{"formula": "Hf2ZrTiSe8", "sg": "C2/m", "xc": "HSE06 hybrid DFT", "remark": "doubtful: it includes the strain energy of another functional's geometry", "formation energy [eV per atom]": -1.5}
{"formula": "scheelite-type LuVO4", "sg": "I41/a, tetragonal", "xc": "HSE06 hybrid DFT", "formation energy [eV per atom]": -3.1}
{"formula": "HfSi2C3", "sg": "P3m1, trigonal", "xc": "HSE06 hybrid DFT", "formation energy [eV per atom]": -0.1}
{"formula": "Ti5Ir", "sg": "Cmmm", "xc": "MACE-MPA-0 (machine-learned potential)", "formation energy [eV per atom]": -0.4}
{"formula": "Mn3Ni2", "sg": "P4/mmm, tetragonal", "xc": "OFR2", "remark": "doubtful: it includes the strain energy of another functional's geometry", "formation energy [eV per atom]": -0.1}
{"formula": "KLi2P", "sg": "Pmmn, orthorhombic", "xc": "PBEsol+D3", "formation energy [eV per atom]": -0.6}
{"formula": "PdPt2TeS5", "sg": "Cm, monoclinic", "xc": "vdW-DF-cx", "formation energy [eV per atom]": -0.4}
{"formula": "PbC2N2S2", "sg": "C2/c, monoclinic", "xc": "PET-OMAD-S (machine-learned potential)", "formation energy [eV per atom]": 0.1, "experiment": "formation enthalpy = 0.17036 eV/atom"}
{"formula": "Nb2Pd3Pt3", "sg": "C222, orthorhombic", "xc": "GGA-PBEsol", "formation energy [eV per atom]": -0.6}
{"formula": "InSnCu4", "sg": "F-43m", "xc": "r2SCAN meta-GGA", "formation energy [eV per atom]": 0.0}
{"formula": "W4GaGeC2", "sg": "P-6m2, hexagonal", "xc": "DFT-LDA", "remark": "doubtful: it includes the strain energy of another functional's geometry", "formation energy [eV per atom]": 0.0}
{"formula": "AgCuZnSiS4", "sg": "I-4, tetragonal", "xc": "HSE06 hybrid DFT", "formation energy [eV per atom]": -0.6}
{"formula": "SrZrAs2O8", "sg": "C2/m", "xc": "optB88-vdW", "remark": "doubtful: it includes the strain energy of another functional's geometry", "formation energy [eV per atom]": -2.4}
{"formula": "Ga2Sb", "sg": "P63/mmc, hexagonal", "xc": "TM", "formation energy [eV per atom]": 0.0}
{"formula": "CdPbSn2Te4", "sg": "P2/m, monoclinic", "xc": "HSE06 hybrid DFT", "formation energy [eV per atom]": -0.3}
{"formula": "MnFe2", "sg": "Cmcm, orthorhombic", "xc": "r2SCAN meta-GGA", "remark": "doubtful: a missing or small moment may come from starting with too little spin, or none", "formation energy [eV per atom]": 0.6}
{"formula": "PtCu", "sg": "Pm-3m, cubic", "xc": "SCAN", "formation energy [eV per atom]": -0.1}
{"formula": "LaIn3Cu4O8", "sg": "R-3m, rhombohedral", "xc": "TM", "remark": "doubtful: it includes the strain energy of another functional's geometry", "formation energy [eV per atom]": -1.4}
{"formula": "LaTi2InC", "sg": "P4/mmm, tetragonal", "xc": "DFT-LDA", "remark": "doubtful: it includes the strain energy of another functional's geometry", "formation energy [eV per atom]": -0.2}
{"formula": "PbMgSnSe3", "sg": "Imm2, orthorhombic", "xc": "r2SCAN meta-GGA", "formation energy [eV per atom]": -0.8}
{"formula": "MgCu4Tl", "sg": "F-43m", "xc": "r2SCAN+SOC", "formation energy [eV per atom]": 0.0}
{"formula": "Sr2GeSe4", "sg": "Ama2", "xc": "optB88-vdW", "remark": "doubtful: it includes the strain energy of another functional's geometry", "formation energy [eV per atom]": -1.3}
{"formula": "NiPt2Au9", "sg": "C2/m", "xc": "HSE06 hybrid DFT", "formation energy [eV per atom]": 0.1}
{"formula": "TaCu3", "sg": "Pm-3m, cubic", "xc": "SevenNet-0 (machine-learned potential)", "formation energy [eV per atom]": 0.2}